Simulation summary

[RPBE] single Ir adatom at an A-type step on Ir(111) with Ti in every other edge site (remark: the added element's arrangement is assumed): energy change on moving from the terrace to the foot of the step = -1.466 eV